LuInAsCl, atomically thin sheet by r2SCAN+D4 (remark: doubtful) -> ionization potential 5.1 eV
Hf2TiNbN4 (Imma, no. 74), 46% unlike-species pairs, Imma ordering by r2SCAN -> energy of formation -1.8 eV per atom